Crystal; System; Functional; Remark; Result
otherwise H-covered Si(111); band of the bend of SiH bonded to three Si (6 modes per cell) at the reacting site after the step SiH2Cl2(g) → SiHCl2* + H* (at two neighbouring top atoms (bare Si and bare Si)), 1.2 nm² cell; r2SCAN+rVV10; the product may have lower forms; "intensity-weighted ⟨ν̃_harm⟩ 629 cm-1; harmonic frequency with H replaced by D 469 cm-1"
amorphous SiO2 with 4.1 OH/nm²; band of the bend of OH bonded to Si (3 modes per cell) at the reacting site after the step O-H* + HfCl4 → O-HfCl3* + HCl, supercell cross-section 1.5 nm²; r2SCAN+rVV10; "such values missed their lab check in r2SCAN+rVV10; one small patch, and a learned potential made the glass; the product may have lower forms"; intensity-weighted ⟨ν̃_harm⟩ 879 cm-1